Computed values

With r²SCAN+rVV10, we obtain for an unsupported (100) nanosheet comprising 8 cationic layers of t-Hf0.5Zr0.5O2 (P42/nmc) (indices in the a, b, c = 3.6, 3.6, 5.2 Å setting, Hf/Zr alternating plane by plane, after adsorption of 1 HCl per side per 37 Å² cell) (remark: not checked against measurements) a surface formation energy (mean of both faces, relative to the crystal and free HCl at 0 K) of 0.69 J/m2, a total energy referenced to the bulk monoclinic (P21/c) crystal and isolated HCl molecules at T = 0 K of 295.7 meV per cation and a bulk energy of the parent phase with respect to monoclinic P21/c bulk of 94.5 meV per cation.